Calculated properties

formula	case	theory	ionization energy [eV]
MgCdICl3	freestanding sheet	DFT (PBEsol)	6.84